Computed values

BPSG with an atomic ratio B:P:Si = 3:2:14 (modeled as Si28B6P4O75), reaction P=O + H2 → P(H)-OH of one molecule with one P=O bond, at one 1.45 Å bond picked as typical, with the attacked P bonded to O at 1.45, O at 1.56, O at 1.56 and O at 1.58 Å, and the double bond's O to 1 P, in the product by r2SCAN+rVV10 (remark: the glass is a bond-switching model) → net Bader charge of the phosphorus atom under attack 3.58 e, Bader charge of the double-bond O -1.37 e, AIM charge on the attacking hydrogen atom from the reactant molecule -0.55 e, Bader charge on the transferred H atom 0.64 e
phosphosilicate glass with one P to eight Si (modelled as Si32P4O74), reaction P-O + H2S → P-SH + H-O of one molecule with one P-O bond, at one 1.58 Å bond picked for a low transition state, with the attacked P bonded to 4 O, and the leaving O to 1 P and 1 Si at an angle of 143° to the bond, at the transition state by r2SCAN+rVV10 (remark: the glass is a bond-switching model; other bonds change too; the highest of 2 saddles; a higher saddle may lie on the way) → net Bader charge of the phosphorus atom under attack 3.36 e, Bader charge of the leaving oxygen -1.54 e, Bader charge of the sulfur from the molecule -0.36 e, Bader charge on the transferred H atom 0.68 e